Calculated properties

| Crystal | Space group | Theory | Result |
|---|---|---|---|
| Nb4AuGeC2 | P-6m2 | r²SCAN | EFG V_zz (C) -0.07 ×10²¹ V/m² |
| NiPtSb | P21/m | r²SCAN | EFG V_zz (Pt) -9.89 ×10²¹ V/m²; asymmetry parameter of the electric field gradient at Pt 0.22 |
| ZnAu2GeTe4 | I-42m | r²SCAN+rVV10 | EFG V_zz (Au) -3.38 ×10²¹ V/m²; asymmetry parameter of the electric field gradient at Au 0.00 |
| PtAu2Sn2Ge2 | C2/m | r²SCAN | EFG V_zz (Pt) -13.9 ×10²¹ V/m²; asymmetry parameter of the electric field gradient at Pt 0.15; EFG V_zz (Au) 8.23 ×10²¹ V/m²; asymmetry parameter of the electric field gradient at Au 0.13; magnitude of C_Q(Au) 109 MHz; frequency of the uppermost Au NQR line 54.6 MHz |
| Ta5W4Pt | P4/mmm | r²SCAN | EFG V_zz (Pt) -17.2 ×10²¹ V/m²; asymmetry parameter of the electric field gradient at Pt 0.00 |
| Na4AgAuAs2 | C2/m | r²SCAN | EFG V_zz (Au) -47.9 ×10²¹ V/m²; asymmetry parameter of the electric field gradient at Au 0.40; magnitude of C_Q(Au) 633 MHz; frequency of the uppermost Au NQR line 325 MHz |
| MnCr2IrO8 | Cmmm | r²SCAN+U | EFG V_zz (Ir) 15.4 ×10²¹ V/m²; asymmetry parameter of the electric field gradient at Ir 0.42; magnitude of C_Q(Ir) 304 MHz; frequency of the uppermost Ir NQR line 157 MHz |
| Pd4AuAl | C2/m | r²SCAN | EFG V_zz (Au) -6.18 ×10²¹ V/m²; asymmetry parameter of the electric field gradient at Au 0.74; magnitude of C_Q(Au) 81.7 MHz; frequency of the uppermost Au NQR line 44.5 MHz |
| Tm3Os | Pnma | r²SCAN | EFG V_zz (Os) 13.4 ×10²¹ V/m²; asymmetry parameter of the electric field gradient at Os 0.21; magnitude of C_Q(Os) 279 MHz; frequency of the uppermost Os NQR line 141 MHz |
| Ca2BiIrO6 | P21/c | r²SCAN | EFG V_zz (Ir) 15.7 ×10²¹ V/m²; asymmetry parameter of the electric field gradient at Ir 1; magnitude of C_Q(Ir) 310 MHz; frequency of the uppermost Ir NQR line 179 MHz |
| CoIr | R-3m | r²SCAN | EFG V_zz (Ir) 9.69 ×10²¹ V/m²; asymmetry parameter of the electric field gradient at Ir 0.00 |
| Nb14IrPt | Cmmm | r²SCAN | EFG V_zz (Ir) 27.4 ×10²¹ V/m²; asymmetry parameter of the electric field gradient at Ir 0.23; magnitude of C_Q(Ir) 540 MHz; frequency of the uppermost Ir NQR line 272 MHz; EFG V_zz (Pt) 21.5 ×10²¹ V/m²; asymmetry parameter of the electric field gradient at Pt 0.43 |